Crystal & Symmetry & System & Functional & Remark & Result \\
\hline
trigonal TiSTe & P3m1, trigonal & 2D sheet, 2 layers thick & PBE+D3(BJ) & doubtful & WF 4.59 eV \\
PbSeO3 & - & sheet & DFT-PBE & - & heat of formation -0.95 eV/atom \\